First-principles data

Crystal & Space group & Theory & Remark & Formation energy referenced to the Pmmn phases of CaCu2O3 and ZnCu2O3 [meV/atom] \\
\hline
CaZnCu4O6 & Pmm2 & r2SCAN & doubtful: it includes the strain energy of another functional's geometry & 3.337 \\